Calculated properties

- Li2SrTa2O7 in I4/mmm: GGA-PBEsol direction-averaged hole mass m$_h$ (harmonic mean) 1.520 m0
- Sn$_3$MgO$_4$ in #99: GGA-PBEsol direction-averaged hole mass m$_h$ (harmonic mean) 0.935 m0
- WMoSe2Te2 in P-6m2: GGA-PBE (remark: doubtful) direction-averaged hole mass m$_h$ (harmonic mean) 0.939 m0
- AlGa$_2$In$_2$N$_5$ in #20, -0.5% uniaxial strain along [010]: TASK direction-averaged hole mass m$_h$ (harmonic mean) 0.424 m0
- Al$_2$YLaO$_6$ in #155, -2% biaxial strain in the (10-10) plane: GGA-PBEsol (remark: doubtful: the cells may differ in a second way, such as a distortion that only some of them made, so their differences needn't come from the stated change) direction-averaged hole mass m$_h$ (harmonic mean) 0.962 m0, strain-induced change in total energy 10.39 meV per atom
- YCuS$_2$ in #122, on the lattice of CuInS2: GGA-PBE (remark: doubtful) direction-averaged hole mass m$_h$ (harmonic mean) 1.885 m0
- nickel thiophosphate in #12, +0.5% biaxial strain in the (001) plane: LDA (remark: doubtful: the gap is so narrow that the bands may be inverted) direction-averaged hole mass m$_h$ (harmonic mean) 0.702 m0
- Cd$_4$Se$_2$STe in #25, +1.5% uniaxial strain along [100]: GGA-PBE (remark: doubtful) direction-averaged hole mass m$_h$ (harmonic mean) 0.152 m0
- selenium in #152: GGA-PBEsol direction-averaged hole mass m$_h$ (harmonic mean) 0.206 m0, Voigt–Reuss–Hill shear modulus 19.70 GPa, E$_{Hill}$ 48.22 GPa, elastic constant C$_{11}$ 37.01 GPa, elastic constant C$_{12}$ 10.38 GPa; vs lab value: hole mass 1.4 m_e (trigonal, density-of-states), shear modulus 6.6 GPa (trigonal gray, polycrystal), Young's modulus 24 GPa, C11 18.7 GPa (hexagonal, single crystal, 300 K), C12 7.1 GPa (hexagonal, single crystal, 300 K)
- BST50 in #225, +1% biaxial strain in the (001) plane: r²SCAN (remark: doubtful) direction-averaged hole mass m$_h$ (harmonic mean) 1.188 m0
- SnCs$_2$ICl$_5$ in #107: GGA-PBE direction-averaged hole mass m$_h$ (harmonic mean) 1.271 m0
- Al$_4$P$_2$AsSb in #8: GGA-PBE direction-averaged hole mass m$_h$ (harmonic mean) 0.255 m0
- AsTaO$_4$ in #65, on the lattice of SbTaO4: GGA-PBE (remark: doubtful) direction-averaged hole mass m$_h$ (harmonic mean) 1.966 m0
- ordered W$_{0.25}$Mo$_{0.75}$S$_2$ in #25, +1.6% biaxial strain in the (001) plane: GFN1-xTB (tight binding) (remark: doubtful: it relaxed to a cell whose proportions differ from the given one's by over 8%) direction-averaged hole mass m$_h$ (harmonic mean) 1.049 m0, strain-induced change in total energy 3.325 meV per atom, mean in-plane stress σ$_∥$ (positive = tensile) 1.808 GPa
- Mo2SSe3 in Pmn21: optB88-vdW direction-averaged hole mass m$_h$ (harmonic mean) 0.878 m0
- SnGeSi$_2$O$_8$ in #35: LDA direction-averaged hole mass m$_h$ (harmonic mean) 1.496 m0